| Compound | Symmetry | Case | Method | Remark | Result | measured |
|---|---|---|---|---|---|---|
| tetragonal Mn-Pd-Bi compound MnPd6Bi | P4/mmm | - | r2SCAN meta-GGA | - | average volume per atom 16.0 Å³/atom | - |
| tetragonal cesium chromium fluoride (Cs2CrF6) | I4/mmm | - | r2SCAN meta-GGA | - | shear modulus G 7 GPa; elastic modulus (E) 19 GPa | - |
| monoclinic LiCr3O13P3 | P21/m | - | HSE06 hybrid DFT | - | calculated lowest direct bandgap 1.62 eV; mass per unit volume 3.33 g cm⁻³; energy above the convex hull of competing phases 44 meV/atom | - |
| monoclinic SnHgAg2Te3S | Cm | - | HSE06 with spin-orbit coupling | - | CBM spin splitting (HSE06) 66 meV; coefficient of the k-linear term in the conduction-band-edge spin splitting calculated with HSE06 1.86 eV Å; Rashba character of the spin texture around the conduction band minimum in HSE06 94 %; proportion of conduction band edge spin polarization along one axis, HSE06 hybrid functional 66 %; overall single-axis fraction of the CBM spin texture (HSE06) 64 %; HSE06 VBM valley splitting 0.000 meV | - |
| hexagonal dysprosium iridium boride (DyIr3B2) | P6/mmm | - | r2SCAN meta-GGA | - | mass per unit volume 15.81 g cm⁻³; energy above the convex hull of competing phases 5 meV/atom; total density of states (TDOS) at E_F 0.28 per eV per atom | - |
| monoclinic yttrium gallium oxide (Y4Ga2O9) | P21/c | - | r2SCAN meta-GGA | - | ΔH_f -3.28 eV/atom | - |
| L21 AlMnPd2 | - | - | r2SCAN meta-GGA | the magnetic order is undecided | maximum local magnetic moment 4.07 μB; magnetization 0.88 T; magnitude of the spin polarization at the Fermi level 19 %; energetic preference for ferromagnetism over the lowest-lying alternative ordering 0.0 meV per magnetic atom | AlMnPd2 (phase not stated): ordered moment = 4.4 μB (for Mn, disordered, neutron diffraction) |
| beta-Sr2GeN2 | - | - | HSE06 hybrid DFT | - | calculated energy band gap 0.00 eV | - |
| monoclinic Mn-Fe-Ga compound MnFe2Ga3 (101) surface | C2/m | - | r2SCAN meta-GGA | - | workfunction 4.62 eV | - |
| trigonal SrAs2O6 | P-31m | - | diffusion Monte Carlo on cohesion (with LDA's fixed nodes) | - | atomisation energy per atom calculated with diffusion QMC 4.69 eV/atom | - |
| orthorhombic Sr2OI2 | Ibam | - | HSE06 hybrid DFT | - | calculated energy band gap 4.42 eV | - |
| C40 TaGe2 | - | - | r2SCAN meta-GGA | - | mass per unit volume 11.26 g cm⁻³; energy above the convex hull of competing phases 26 meV/atom; cohesion energy 5.44 eV/atom; total density of states (TDOS) at E_F 0.39 per eV per atom | density = 11.392 g/cm³ (CrSi2 type, X-ray density) |
| Na2MnGeS4 | I-4 | - | HSE06 hybrid DFT | - | calculated energy band gap 3.39 eV | - |
| monoclinic titanium vanadium carbide (Ti2V3C4) | C2/m | - | r2SCAN meta-GGA | - | shear modulus G 168 GPa; elastic modulus (E) 406 GPa | - |
| NaTlBi2 | P4/mmm | (110) surface | r2SCAN meta-GGA | - | workfunction 3.61 eV | - |
| monoclinic Sc3AsTe3 (100) surface | P21/m | - | r2SCAN+rVV10 | - | surface energy σ 0.47 J m⁻² | - |